Q: What does DFT-LDA give for Heusler MnFe2Al (No. 225) (remark: not the ground state)?
A: The average vF is 1.103 10⁵ m/s and the maximum site-projected spin moment is 2.102 Bohr magnetons.

Task: estimate the DFT-LDA result for tantalum(IV) carbide (No. 194) (remark: doubtful).
Answer: average vF 6.091 10⁵ m/s

Task: estimate the PBE+D3(BJ) result for platinum ditelluride (No. 164) (4.5 GPa) (remark: doubtful).
Answer: average vF 6.177 10⁵ m/s

Q: What does revPBE give for rock-salt AgF (Fm-3m) (+2.4% uniaxial strain along [001], other dimensions held)?
A: The average vF is 2.184 10⁵ m/s.